Calculated properties

With DFT-r2SCAN, we obtain for an unsupported Ø 0.42 nm nanowire with [100] axial orientation, made of Nb3Al in #223 (4 atoms/cell, cell formula AlNb3) a fraction of bulk bonds broken in the ideal cut (bond cutoff 3.49 Å) of 70 % and a proportion of under-coordinated atoms in the unrelaxed, as-cut geometry of 100 %.